Computed values

When a regular Si-O bond near the interface of orthorhombic Hf0.5Zr0.5O2(100) on amorphous SiO2 (0.6 Å into the amorphous SiO2 from interface 1, total charge 0, reaction: among the atoms of Si-O + HF, a step that breaks Hf-O, Hf-O, Si-O, Si-F and O-H and forms Hf-O, Hf-O, Si-F, Si-O and O-H) is calculated with HSE06 (remark: one path at one site in one model; a more direct path may be much lower; may include a change elsewhere in the stack; more than one step, with one saddle converged; not checked against measurements), the transition-state energy, E_TS, with the bare neutral site and HF in the gas phase as the energy zero is 1.24 eV.